DFT results

With r2SCAN+rVV10 and r2SCAN, we obtain for Mg2Sn2AsP3 (space group C2) an elastic constant (C44) of 36.3 GPa, an elastic constant (C55) of 24.6 GPa, an elastic constant (C66) of 38.8 GPa, an elastic constant (C15) of -11.8 GPa, an elastic constant (C25) of 1.1 GPa and an elastic constant (C35) of 9.4 GPa.

Calculations on monoclinic WTe₃O₁₂ (space group P2, no. 3) with r2SCAN meta-GGA yield an elastic constant (C46) of -9.9 GPa.